Simulation summary

We ran DFT-HSE06 on LiSrCuF6 in P312 and found that its net magnetic moment is 0.2 μB/atom.
When MnRh2Al3 in P4/mmm is calculated with revTPSS, the net magnetic moment is 0.4 μB/atom.
When 1T-VSe2 is calculated with HSE12s, the net magnetic moment is 0.5 μB/atom.
We ran LDA+U on Sr3Fe2O5 in Immm (pressurized to 2 GPa) and found that its net magnetic moment is 0.8 μB/atom.
When C15b ZrNi5 is calculated with rMS-RPBEl, the net magnetic moment is 0.2 μB/atom.
When KCoO2 in P4/nmm (+2% biaxial strain in the (001) plane, other dimensions held) is calculated with DFT (LDA) (remark: not the ground state), the net magnetic moment is 1.0 μB/atom.
When Cr2GaC in C2/m is calculated with DFT-r2SCAN, the net magnetic moment is 1.1 μB/atom.
We ran DFT (LDA) on CuAu-I-type MnNi and found that its net magnetic moment is 0.0 μB/atom.
We ran DFT-r2SCAN on Ru3NbN4 in Pm-3m (remark: doubtful) and found that its net magnetic moment is 0.3 μB/atom.
We ran DFT-HSE06 on TiVTa2O8 in Imm2 and found that its net magnetic moment is 0.2 μB/atom.
We ran WC on Hf2MnRu in Fm-3m (lattice fixed to that of Ta2MnRu) and found that its net magnetic moment is 0.0 μB/atom.
When CaNiC in P42/mmc (on the lattice of CaNiN) is calculated with WC, the net magnetic moment is 0.0 μB/atom.
We ran DFT-HSE06 on ZrFe3Co2 in Imm2 and found that its net magnetic moment is 2.0 μB/atom.
We ran WC on NaErSe2 in R-3m and found that its net magnetic moment is 0.7 μB/atom.
We ran DFT-HSE06 on MgScCo2Ni2 in Imm2 and found that its net magnetic moment is 0.7 μB/atom.
When V2Ru2PtAu3 in Fmmm is calculated with DFT-r2SCAN (remark: doubtful), the net magnetic moment is 0.2 μB/atom.
When MnSb2 in Pnnm is calculated with DFT-r2SCAN, the net magnetic moment is 0.7 μB/atom.
When LaMnSbO6 in P312 (-3% biaxial strain parallel to (10-10)) is calculated with DFT-HSE06, the net magnetic moment is 0.3 μB/atom.
When VRuPt2 in P4/mmm is calculated with MS0, the net magnetic moment is 0.2 μB/atom.
We ran DFT-r2SCAN on FeCo4 in I4/m and found that its net magnetic moment is 2.0 μB/atom. When Fe0.2Co0.8 (alloy) is measured, the saturation moment per atom is 1.95 μB.
When Cs2CoCl6 in Fm-3m is calculated with WC, the net magnetic moment is 0.1 μB/atom.
We ran DFT-HSE06 on Ni8AgAu in P2/m (remark: doubtful: the cell isn't fully relaxed) and found that its net magnetic moment is 0.7 μB/atom.
When BaMn2Bi2 in P-3m1 is calculated with DFT-r2SCAN (remark: not the ground state), the net magnetic moment is 2.0 μB/atom.
We ran DFT-HSE06 on CoTaO3 in R-3 (lattice fixed to that of CoVO3) and found that its net magnetic moment is 0.4 μB/atom.